First-principles data

| Crystal | Symmetry | System | Method | Remark | Result |
|---|---|---|---|---|---|
| In2Al2P3As | Cm | - | r²SCAN | - | a-axis lattice constant 13.50 Å; b lattice parameter 4.051 Å; c 7.018 Å |
| monoclinic La$_2$Ni$_3$Si$_2$ | C2/m | (100) surface plane, film thickness 9.5 Å | r²SCAN | - | average nearest-neighbour interatomic distance 2.482 Å; distance between the top and bottom atomic planes of the slab 8.316 Å; shortest interatomic distance d$_{min}$ 2.240 Å |
| orthorhombic MgScNi | Cmcm | (001) surface plane, film thickness 5.7 Å | r²SCAN | - | N(E) within ~0.2 eV of E$_F$ 0.756 states/eV per atom |
| hexagonal CsRbY$_2$Se$_4$ | P$\bar{6}$m2 | neutral Y-site vacancy ($\mathrm{V_{Y}}$), simulation box of 32 atoms | r²SCAN | doubtful | net spin magnetisation per cell 1 μ_B |
| tetragonal MgY$_2$Ga$_2$ | P4/mbm | (100) surface plane, film thickness 14.6 Å | HISS+SOC | - | computed band gap 0.00 eV |
| tetragonal Y$_2$Sc$_3$InN$_6$ | P4mm | Cd-on-In substitution ($\mathrm{Cd_{In}}$), 1/4 substitution | TM | doubtful: it includes the strain energy of another functional's geometry | ΔE$_{sub}$ 1.29 eV |
| Zr4N3 | P-1 | - | r²SCAN | - | a-axis lattice constant 3.262 Å; b lattice parameter 5.613 Å; c 5.635 Å |
| Ca3Zn2Ge4 | C2/m | (010) surface, 8.4 Å film | PBEsol | - | work function 3.47 eV |